DFT results

Calculations on Sc₄MgCuGa₂ (R3̄m, #166) with r2SCAN yield a L* of 77, a redness (a*) of 1, a b* value of 1 and a CIELAB chroma of 1.

Calculations on CaLaPd₅P₂ (P4/mmm, #123) with r2SCAN yield a L* of 79, a redness (a*) of 1, a b* value of 4 and a CIELAB chroma of 4.

Calculations on Co₂SiP (P2₁/c, #14) with r2SCAN yield a L* of 76, a redness (a*) of 0.00, a b* value of 7 and a CIELAB chroma of 7.

With r2SCAN, we obtain for Nb₅Ru₁₀ZnB₄ (P4/m, #83) a L* of 80, a redness (a*) of -1, a b* value of 0.00 and a CIELAB chroma of 1.

With r2SCAN+rVV10, we obtain for CuTe2 (P-3m1) a L* of 93, a redness (a*) of -1, a b* value of 3 and a CIELAB chroma of 3.

Calculations on BaSr₂Ga₄ (Immm, #71) with r2SCAN yield a L* of 71, a redness (a*) of 5, a b* value of 0.00 and a CIELAB chroma of 5.

Calculations on LaRuRhB2 (F222) with r2SCAN yield a L* of 75, a redness (a*) of -2, a b* value of 0.00 and a CIELAB chroma of 2.

Calculations on Y₂Mg (Cmcm, #63) with r2SCAN yield a L* of 80, a redness (a*) of -1, a b* value of 0.00 and a CIELAB chroma of 1.

With r2SCAN, we obtain for SrCaAu₄ (P6/mmm, #191) a L* of 76, a redness (a*) of -8, a b* value of 8 and a CIELAB chroma of 11.

With r2SCAN, we obtain for BaIrIn2 (Cmcm) a L* of 75, a redness (a*) of 3, a b* value of 5 and a CIELAB chroma of 6.

Calculations on Yb₃GaC (Pm3̄m, #221) with r2SCAN yield a L* of 67, a redness (a*) of 3, a b* value of 0.00 and a CIELAB chroma of 3.

Calculations on MnFeRh₄Ga₂ (P4/mmm, #123) with r2SCAN yield a L* of 77, a redness (a*) of 1, a b* value of 1 and a CIELAB chroma of 1.

Calculations on VNiRuAl (F-43m) with r2SCAN yield a L* of 76, a redness (a*) of 3, a b* value of -3 and a CIELAB chroma of 4.

Calculations on BaPdSnGe₂ (I4mm, #107) with r2SCAN yield a L* of 77, a redness (a*) of -1, a b* value of 0.00 and a CIELAB chroma of 1.

Calculations on Y3Pt3In2Sn (Amm2) with r2SCAN yield a L* of 75, a redness (a*) of 1, a b* value of 0.00 and a CIELAB chroma of 1.

With r2SCAN, we obtain for MgCu₂Zn (P4/mmm, #123) a L* of 76, a redness (a*) of 17, a b* value of -13 and a CIELAB chroma of 21.